{"compound": "Sn4Pb4Te5Se3", "space_group": "#8", "method": "r²SCAN+rVV10", "remark": "doubtful: the cell and its end members may not have kept one structure", "formation energy referenced to the P21/m phases of PbSnSe2 and PbSnTe2 [meV atom⁻¹]": 34.34}
{"compound": "Pb2Sn2TeSe3", "space_group": "Cm", "method": "SOGGA11", "remark": "doubtful: it includes the strain energy of another functional's geometry", "formation energy referenced to the P21/m phases of PbSnSe2 and PbSnTe2 [meV atom⁻¹]": 52.57}
{"compound": "Sn2Pb2Te3Se", "space_group": "#8", "method": "vdW-DF-C09", "remark": "doubtful: it includes the strain energy of another functional's geometry", "formation energy referenced to the P21/m phases of PbSnSe2 and PbSnTe2 [meV atom⁻¹]": 45.66}